Computed values

With DFT-PBEsol, we obtain for tin disulfide(110) surface [I4̄2d] (6.1 Å thick film) a mean NN distance of 2.443 Å, a distance between the top and bottom atomic planes of the slab of 3.509 Å and a minimum interatomic distance of 2.383 Å.

Calculations on PbZnS₂(010) surface [Cm] (5.7 Å thick film) with DFT-PBEsol (remark: doubtful: the cells may differ in a second way, such as a distortion that only some of them made, so their differences needn't come from the stated change) yield a mean NN distance of 2.301 Å, a distance between the top and bottom atomic planes of the slab of 4.085 Å and a minimum interatomic distance of 2.113 Å.

With DFT-PBEsol, we obtain for the (10-10) surface of CoNiSi4 [R-3m] (4.4 Å film) a mean NN distance of 2.251 Å, a distance between the top and bottom atomic planes of the slab of 3.118 Å and a minimum interatomic distance of 2.223 Å.

Calculations on a freestanding sheet of PdNb₂Se₅S with DFT-PBE yield a mean NN distance of 2.517 Å, a geometric thickness (center to center of the outermost atoms) of 3.930 Å, a lattice constant a of 3.371 Å, a b lattice parameter of 18.83 Å, an average bond length from S to its 3 closest atoms of 2.538 Å and an average bond length from Se to its 3 closest atoms of 2.599 Å.

Calculations on TiIrO₄(010) surface [Cmmm] (9.7 Å thick film) with DFT-PBEsol yield a mean NN distance of 1.925 Å, a distance between the top and bottom atomic planes of the slab of 8.929 Å and a minimum interatomic distance of 1.813 Å.

With DFT-PBEsol, we obtain for HfZrCN(112̄0) surface [R3m] (9.7 Å thick film) a mean NN distance of 2.189 Å, a distance between the top and bottom atomic planes of the slab of 8.073 Å and a minimum interatomic distance of 2.113 Å.

With DFT-PBEsol, we obtain for the (11-20) surface of KSr2AsI2 [P-6m2] (6.7 Å film) a mean NN distance of 3.168 Å, a distance between the top and bottom atomic planes of the slab of 4.965 Å and a minimum interatomic distance of 2.917 Å.

With DFT-PBEsol, we obtain for BiNbTe₄(110) surface [Imma] (8.5 Å thick film) a mean NN distance of 2.741 Å, a distance between the top and bottom atomic planes of the slab of 6.151 Å and a minimum interatomic distance of 2.628 Å.

Calculations on Ga₂AlP₂As(112̄0) surface [P3m1] (7.9 Å thick film) with DFT-r2SCAN yield a mean NN distance of 2.348 Å, a distance between the top and bottom atomic planes of the slab of 6.542 Å and a minimum interatomic distance of 2.315 Å.

With DFT-PBEsol, we obtain for the (100) surface of TiSi [Cmmm] (10.9 Å film) a mean NN distance of 2.614 Å, a distance between the top and bottom atomic planes of the slab of 9.127 Å and a minimum interatomic distance of 2.593 Å.

Calculations on YNiAl(101̄0) surface [P6̄2m] (18.1 Å thick film) with DFT-PBE yield a mean NN distance of 2.661 Å, a distance between the top and bottom atomic planes of the slab of 16.79 Å and a minimum interatomic distance of 2.522 Å.

With PBE+D3(BJ), we obtain for a sheet of CdSnGe2Te2 [R3m] (2 layers) a mean NN distance of 2.697 Å, a geometric thickness (center to center of the outermost atoms) of 21.30 Å and an average spacing between adjacent layers of 12.00 Å.

With DFT-PBEsol, we obtain for RhCo(112̄0) surface [P6̄m2] (3.9 Å thick film) a mean NN distance of 2.377 Å, a distance between the top and bottom atomic planes of the slab of 2.551 Å and a minimum interatomic distance of 2.211 Å.

Calculations on ordered NaCl₀.₆Br₀.₄(100) surface [C2/m] (13.6 Å thick film) with DFT-PBEsol yield a mean NN distance of 2.775 Å, a distance between the top and bottom atomic planes of the slab of 13.02 Å and a minimum interatomic distance of 2.665 Å.

With DFT-PBEsol, we obtain for delta-AuSn(101̄0) surface [P6₃/mmc] (11.3 Å thick film) a mean NN distance of 2.786 Å, a distance between the top and bottom atomic planes of the slab of 9.588 Å and a minimum interatomic distance of 2.753 Å.

Calculations on WGeSi(010) surface [Cmcm] (4.0 Å thick film) with DFT-PBE yield a mean NN distance of 2.516 Å, a distance between the top and bottom atomic planes of the slab of 3.401 Å and a minimum interatomic distance of 2.439 Å.